At the r2SCAN+rVV10 level, polar orthorhombic (Pca21) Hf0.5Zr0.5O2 ((001) film at -2% biaxial strain, one quasi-random Hf16Zr16O64 cell, single domain, axis 1 the long one and 3 along the polarization as counted from fluorite) (remark: not checked against measurements) shows a second-order elastic constant C11 of 468 GPa, a second-order elastic constant C22 of 412 GPa, a second-order elastic constant C33 of 423 GPa, a second-order elastic constant C23 of 152 GPa, a second-order elastic constant C13 of 144 GPa and a second-order elastic constant C12 of 205 GPa.
According to ωB97M-V//ωB97X-D3(BJ), gaseous TaH2F (name: fluorodihydridotantalum) (remark: a ground state's spin is unsure) has a Ta(5d) character of the attached electron's orbital at the anion's equilibrium geometry of 78 %, a Ta(6s) character of the attached electron's orbital at the anion's equilibrium geometry of 5 %, a proportion of the added electron's orbital lying outside the occupied shells of the free atoms at the optimized anion geometry of 12 % and an RMS radius of the excess-electron orbital in the relaxed anion of 1.7 angstrom.
According to LC-ωPBE-D3(BJ)/SMD//B3LYP-D4 with no outer waters, the aqueous conversion of [Cd(C4H4O6)(H2O)5] (capped trigonal prismatic, singlet, ligand bound by 1 alcohol OH and 1 carboxyl O, protonated at alcohol O and coordinated alcohol O) to [Cd(C4H4O6)(H2O)4] (capped octahedral, singlet, ligand bound by 2 alcohol OH and 1 carboxyl O, protonated at coordinated alcohol O ×2) (balanced by liquid water; ligand, in any protonation state: L-tartrate) (remark: not checked against measurements) has a standard Gibbs energy change at 25 °C of -9.5 kJ/mol.
According to transition-state theory on optB88-vdW//r2SCAN+rVV10 (no better than guessing on published processes), the initial uptake of MoOF4 after the inhibitor butanethiol (100 Pa; a layer with a one-molecule gap in each cell wherever it stays) on bare TiN(100) versus amorphous SiO2 with 4.1 OH per nm² (precursor at 10 Pa) (remark: r2SCAN+rVV10 missed its lab check on sticking probabilities; first steps on ideal surfaces, not a film's selectivity; one patch of a glass that a learned potential made; the slab has a lower form; this approach missed its lab check on selectivity; uptake on TiN(100) is rough) has a log₁₀ of the uptake-rate ratio of TiN(100) to SiO2 at 250 °C of -0.2.
At the r2SCAN level, a bromine-on-oxygen substitution (Br_O) in sapphire (Al2O3) (net spin 0 μB at charge +1 and 1 μB at charge 0) (remark: one charge is never the lowest (negative U); one charge would lose its carrier to a band; such energies were too low in their lab check) shows a vertical photoionization energy for electron emission from charge state 0 of 3.06 eV and a vertical emission energy for radiative capture of a hole by the defect in charge state 0 of 4.09 eV.
According to r2SCAN+rVV10, the reaction Si-N + H2 → Si-H + H-N of one molecule with one Si-N bond in amorphous SiBCN with 8 at.% H (Si28B24N54C8H10 model) (at one 1.75 Å bond picked as typical, with the attacked Si bonded to 4 N, and the leaving N to 1 B and 2 Si at angles of 109° and 129° to the bond, with the molecule beside it, before it reacts) (remark: the glass is a bond-switching model) has an interatomic distance from the attacked Si center to the leaving-group N of 1.76 angstrom, a Si(attacked)–H(attacking, from the molecule) distance of 3.55 angstrom, an attacking hydrogen–transferred hydrogen separation of 0.75 angstrom and a distance of the transferred hydrogen atom from the leaving nitrogen atom of 3.67 angstrom.
According to RPBE, a germanium-on-silicon substitution (Ge_Si) in MnP-type NiSi (space group Pnma, no. 62) (remark: not checked against measurements) has a trace of the relaxation volume tensor of 3.2 Å^3, a strain derivative of the formation energy under tensile biaxial strain in the (001) plane of -34 meV/% and a strain coefficient of the formation energy for uniaxial stress along [100], tension positive of -11 meV/%.
At the rev-vdW-DF2 level, an atomic phosphorus overlayer on the molybdenum/nitrogen-terminated (001) facet of beta-phase Mo2N (1.08 nm² cell) shows a work function at a coverage of 9.3 per nm² of 5.13 eV, a mean net charge per adsorbate from Bader analysis, coverage 9.3 per nm² of -0.40 e, a work function at a coverage of 13.0 per nm² of 5.00 eV, a mean net charge per adsorbate from Bader analysis, coverage 13.0 per nm² of -0.26 e, a work function at a coverage of 16.7 per nm² of 5.11 eV and a mean net charge per adsorbate from Bader analysis, coverage 16.7 per nm² of -0.20 e.